{"compound": "ZnNiCr4Te8", "space_group": "F-43m", "system": "(311) surface", "method": "r²SCAN", "surface energy [J/m²]": 0.59}
{"compound": "Co2CrVSi2(010)", "space_group": "Pmn2_1", "method": "r²SCAN", "surface energy [J/m²]": 2.60}
{"compound": "A15 Nb3Ga", "space_group": "Pm-3n", "system": "(210) surface", "method": "r²SCAN", "surface energy [J/m²]": 2.10}
{"compound": "TaRe2C2", "space_group": "R-3m", "system": "(01-15) surface", "method": "r²SCAN", "surface energy [J/m²]": 3.50}
{"compound": "FeCr3O8", "space_group": "Cmmm", "system": "(111) surface", "method": "r²SCAN", "surface energy [J/m²]": 0.94}
{"compound": "tetragonal Fe2B", "space_group": "I4/mcm", "system": "(321) surface", "method": "r²SCAN", "surface energy [J/m²]": 2.89}
{"compound": "Hf2Nb2Mn6GaAl", "space_group": "P3m1", "system": "(11-20) surface", "method": "r²SCAN", "surface energy [J/m²]": 2.11}
{"compound": "La2RuN3", "space_group": "Immm", "system": "(011) surface", "method": "r²SCAN", "surface energy [J/m²]": 1.32}